First-principles data

CuSbOTe (Pbcm); DFT (r2SCAN); Vzz at the Cu nucleus 2.90 ×10²¹ V/m²; η of the EFG at Cu 0.23; Cu NQCC (absolute value) 15.4 MHz; highest NQR transition frequency for Cu 7.79 MHz; Vzz at the O nucleus -8.53 ×10²¹ V/m²; η of the EFG at O 0.53
NaYSe2 (R-3m); r2SCAN+rVV10; Vzz at the Se nucleus -0.052 ×10²¹ V/m²; η of the EFG at Se 0.00
Na2NpPuCl8 (P2/m); r2SCAN+U; Vzz at the Na nucleus 0.50 ×10²¹ V/m²; η of the EFG at Na 0.66; Na NQCC (absolute value) 1.27 MHz; highest NQR transition frequency for Na 0.677 MHz
Fr2RbCmF6 (Fm-3m); DFT (r2SCAN); Vzz at the Fr nucleus 0.00 ×10²¹ V/m²; Vzz at the Rb nucleus 0.00 ×10²¹ V/m²; Vzz at the Cm site 0.00 ×10²¹ V/m²; Vzz at the F nucleus -0.172 ×10²¹ V/m²; η of the EFG at F 0.00
CrMn2Co3 (Cmmm); DFT (r2SCAN); Vzz at the Cr nucleus 0.39 ×10²¹ V/m²; η of the EFG at Cr 0.87; Cr NQCC (absolute value) 1.43 MHz; highest NQR transition frequency for Cr 0.800 MHz
Tl5MnCl8 (Cmmm); r2SCAN+U+rVV10; Vzz at the Mn nucleus -3.47 ×10²¹ V/m²; η of the EFG at Mn 0.04; Mn NQCC (absolute value) 27.7 MHz; highest NQR transition frequency for Mn 8.30 MHz
Ba2SnBiSb (Pmmn); r2SCAN+rVV10; Vzz at the Bi nucleus -102 ×10²¹ V/m²; η of the EFG at Bi 0.30; Bi NQCC (absolute value) 1040 MHz; highest NQR transition frequency for Bi 172 MHz; Vzz at the Sb nucleus 35.5 ×10²¹ V/m²; η of the EFG at Sb 0.47
ordered Ba0.75Ca0.25Mg (P4/mmm); DFT (r2SCAN); Vzz at the Ca nucleus 1.32 ×10²¹ V/m²; η of the EFG at Ca 0.00; Ca NQCC (absolute value) 1.30 MHz; highest NQR transition frequency for Ca 0.278 MHz
EuCuTeO6 (P-31c); DFT (r2SCAN); Vzz at the O nucleus -10.0 ×10²¹ V/m²; η of the EFG at O 0.79; O NQCC (absolute value) 6.20 MHz; highest NQR transition frequency for O 1.70 MHz
CaFe3Si2 (P63/mmc); DFT (r2SCAN); Vzz at the Ca nucleus -1.33 ×10²¹ V/m²; η of the EFG at Ca 0.00; Ca NQCC (absolute value) 1.31 MHz; highest NQR transition frequency for Ca 0.281 MHz; Vzz at the Si nucleus 0.87 ×10²¹ V/m²; η of the EFG at Si 0.00
Pd13B2 (P-1); DFT (r2SCAN); Vzz at the B nucleus 0.21 ×10²¹ V/m²; η of the EFG at B 0.58; B NQCC (absolute value) 0.208 MHz; highest NQR transition frequency for B 0.110 MHz
NiRhIn2 (P4/mmm); DFT (r2SCAN); Vzz at the Ni nucleus 0.45 ×10²¹ V/m²; η of the EFG at Ni 0.00; Ni NQCC (absolute value) 1.75 MHz; highest NQR transition frequency for Ni 0.873 MHz; Vzz at the Rh nucleus 0.29 ×10²¹ V/m²; η of the EFG at Rh 0.00